Computed values

MACE-MPA-0 (machine-learned potential) predicts that rhombohedral Ga4BAs4Sb (R3m) (remark: without LO-TO splitting) has an ω_max(Γ) of 446 cm⁻¹.

SevenNet-0 (machine-learned potential) gives tetragonal Ti4N3 (I4/mmm) (remark: without LO-TO splitting) an ω_max(Γ) of 616 cm⁻¹.